First-principles data

monoclinic barium carbonate, neutral V_C defect, 40-atom cell, from the pure elements by MACE-MPA-0 (machine-learned potential) -> E_form 6.62 eV
YNbSi(100) (I4/mmm), 7.9 Å film by vdW-DF2 -> work function φ 3.14 eV
Mg2Cd2HgS5 (P1), Au_Mg defect (site 2 of 2), 1 in 6 by r2SCAN meta-GGA -> theoretical widest gap in the density of states around E_F 1.258 eV, theoretical highest occupied to lowest unoccupied eigenvalue gap 0.000 eV
SrLaAgS2Te (Cmcm), neutral Te interstitial, 36-atom cell by r²SCAN0 -> theoretical widest gap in the density of states around E_F 2.816 eV, theoretical highest occupied to lowest unoccupied eigenvalue gap 2.816 eV